r²SCAN gives Gd7YMo12O48 (Cm) a density of 4.39 g/cm³, an energy above competing phases of 10 meV/atom and a cohesive energy of 6.17 eV/atom.